Task: estimate the r²SCAN result for CuPt2Zr in P4/mmm, #123.
Answer: C_abs/V of a small sphere in water (400–700 nm) 10 μm²/μm³ and C_abs/V of a small sphere in water (700–1350 nm) 5.3 μm²/μm³

Task: estimate the r²SCAN result for InCuHf4C2 in P-6m2, #187.
Answer: C_abs/V of a small sphere in water (400–700 nm) 17 μm²/μm³ and C_abs/V of a small sphere in water (700–1350 nm) 6.1 μm²/μm³

Q: What does r²SCAN give for Ce6Mg23P in Fm-3m?
A: The C_abs/V of a small sphere in water (400–700 nm) is 17 μm²/μm³ and the C_abs/V of a small sphere in water (700–1350 nm) is 4.1 μm²/μm³.

Q: What does r²SCAN give for Ga3CuNb2 in P63/mmc, #194?
A: The C_abs/V of a small sphere in water (400–700 nm) is 12 μm²/μm³ and the C_abs/V of a small sphere in water (700–1350 nm) is 4.4 μm²/μm³.

Task: estimate the r²SCAN result for Zr2Au3Al in Fmmm.
Answer: C_abs/V of a small sphere in water (400–700 nm) 15 μm²/μm³ and C_abs/V of a small sphere in water (700–1350 nm) 4.3 μm²/μm³

Task: estimate the r²SCAN result for AlGa5 in I4/mcm, #140.
Answer: C_abs/V of a small sphere in water (400–700 nm) 3.4 μm²/μm³ and C_abs/V of a small sphere in water (700–1350 nm) 1.0 μm²/μm³

Q: What does r²SCAN give for AlGaAu2 in R3m, #160?
A: The C_abs/V of a small sphere in water (400–700 nm) is 11 μm²/μm³ and the C_abs/V of a small sphere in water (700–1350 nm) is 2.2 μm²/μm³.

Task: estimate the r²SCAN result for BaPt2BiAs in P21/m.
Answer: C_abs/V of a small sphere in water (400–700 nm) 22 μm²/μm³ and C_abs/V of a small sphere in water (700–1350 nm) 7.5 μm²/μm³

Q: What does r²SCAN give for Y6NSe3S2 in C2/m, #12?
A: The C_abs/V of a small sphere in water (400–700 nm) is 35 μm²/μm³ and the C_abs/V of a small sphere in water (700–1350 nm) is 6.4 μm²/μm³.

Q: What does r²SCAN give for HfAl2Sr3O9 in P-3m1, #164?
A: The C_abs/V of a small sphere in water (400–700 nm) is 3.7 μm²/μm³ and the C_abs/V of a small sphere in water (700–1350 nm) is 28 μm²/μm³.

Task: estimate the r²SCAN result for Nb2Ta4C5 in C2/m, #12.
Answer: C_abs/V of a small sphere in water (400–700 nm) 14 μm²/μm³ and C_abs/V of a small sphere in water (700–1350 nm) 4.0 μm²/μm³

Q: What does r²SCAN give for AlInZr4N2 in P-6m2, #187?
A: The C_abs/V of a small sphere in water (400–700 nm) is 14 μm²/μm³ and the C_abs/V of a small sphere in water (700–1350 nm) is 5.3 μm²/μm³.

Task: estimate the r²SCAN result for Sc4AsSe2 in Cmcm, #63.
Answer: C_abs/V of a small sphere in water (400–700 nm) 24 μm²/μm³ and C_abs/V of a small sphere in water (700–1350 nm) 9.3 μm²/μm³

Task: estimate the r²SCAN result for ZrTiCu2 in P4/mmm.
Answer: C_abs/V of a small sphere in water (400–700 nm) 19 μm²/μm³ and C_abs/V of a small sphere in water (700–1350 nm) 6.2 μm²/μm³

Task: estimate the r²SCAN result for Zn2Rh3Sc in P-3m1, #164.
Answer: C_abs/V of a small sphere in water (400–700 nm) 17 μm²/μm³ and C_abs/V of a small sphere in water (700–1350 nm) 6.4 μm²/μm³

Task: estimate the r²SCAN result for SnFe4Nb in F-43m, #216.
Answer: C_abs/V of a small sphere in water (400–700 nm) 12 μm²/μm³ and C_abs/V of a small sphere in water (700–1350 nm) 3.5 μm²/μm³

Task: estimate the r²SCAN result for BaPt2Si2 in Fddd.
Answer: C_abs/V of a small sphere in water (400–700 nm) 32 μm²/μm³ and C_abs/V of a small sphere in water (700–1350 nm) 6.1 μm²/μm³

Q: What does r²SCAN give for Zn2PtNi in Fm-3m, #225?
A: The C_abs/V of a small sphere in water (400–700 nm) is 19 μm²/μm³ and the C_abs/V of a small sphere in water (700–1350 nm) is 6.2 μm²/μm³.

Q: What does r²SCAN give for SnZnCa in P63/mmc, #194?
A: The C_abs/V of a small sphere in water (400–700 nm) is 18 μm²/μm³ and the C_abs/V of a small sphere in water (700–1350 nm) is 2.1 μm²/μm³.

Task: estimate the r²SCAN result for SnGa4Au3Sr2 in P-4m2, #115.
Answer: C_abs/V of a small sphere in water (400–700 nm) 19 μm²/μm³ and C_abs/V of a small sphere in water (700–1350 nm) 5.4 μm²/μm³

Q: What does r²SCAN give for NiBa2C2 in P-3m1, #164?
A: The C_abs/V of a small sphere in water (400–700 nm) is 20 μm²/μm³ and the C_abs/V of a small sphere in water (700–1350 nm) is 7.8 μm²/μm³.

Task: estimate the r²SCAN result for HfTi5 in Immm.
Answer: C_abs/V of a small sphere in water (400–700 nm) 12 μm²/μm³ and C_abs/V of a small sphere in water (700–1350 nm) 3.9 μm²/μm³

Task: estimate the r²SCAN result for MnMoWTa in F-43m, #216.
Answer: C_abs/V of a small sphere in water (400–700 nm) 8.0 μm²/μm³ and C_abs/V of a small sphere in water (700–1350 nm) 2.0 μm²/μm³

Task: estimate the r²SCAN result for CoFeHf2 in P4/mmm, #123.
Answer: C_abs/V of a small sphere in water (400–700 nm) 11 μm²/μm³ and C_abs/V of a small sphere in water (700–1350 nm) 7.1 μm²/μm³

Q: What does r²SCAN give for Ga2Au5YCa in P4/mmm, #123?
A: The C_abs/V of a small sphere in water (400–700 nm) is 18 μm²/μm³ and the C_abs/V of a small sphere in water (700–1350 nm) is 5.0 μm²/μm³.

Q: What does r²SCAN give for ZnNiTb in P-62m, #189?
A: The C_abs/V of a small sphere in water (400–700 nm) is 16 μm²/μm³ and the C_abs/V of a small sphere in water (700–1350 nm) is 5.3 μm²/μm³.

Task: estimate the r²SCAN result for AgRhCa2C in P4/mmm, #123.
Answer: C_abs/V of a small sphere in water (400–700 nm) 24 μm²/μm³ and C_abs/V of a small sphere in water (700–1350 nm) 6.7 μm²/μm³

Q: What does r²SCAN give for In5IrSr in P4/mmm, #123?
A: The C_abs/V of a small sphere in water (400–700 nm) is 17 μm²/μm³ and the C_abs/V of a small sphere in water (700–1350 nm) is 4.0 μm²/μm³.

Task: estimate the r²SCAN result for Sc2ZrRh5B2 in P4/mbm.
Answer: C_abs/V of a small sphere in water (400–700 nm) 13 μm²/μm³ and C_abs/V of a small sphere in water (700–1350 nm) 5.5 μm²/μm³

Q: What does r²SCAN give for Sr2Pt4ZnAs3 in P-4m2?
A: The C_abs/V of a small sphere in water (400–700 nm) is 22 μm²/μm³ and the C_abs/V of a small sphere in water (700–1350 nm) is 7.8 μm²/μm³.

Task: estimate the r2SCAN+rVV10 result for PdTl2Se2 in Pbam, #55.
Answer: C_abs/V of a small sphere in water (400–700 nm) 13 μm²/μm³ and C_abs/V of a small sphere in water (700–1350 nm) 3.4 μm²/μm³

Q: What does r²SCAN give for Al3Ga2La3 in Cmcm, #63?
A: The C_abs/V of a small sphere in water (400–700 nm) is 16 μm²/μm³ and the C_abs/V of a small sphere in water (700–1350 nm) is 5.6 μm²/μm³.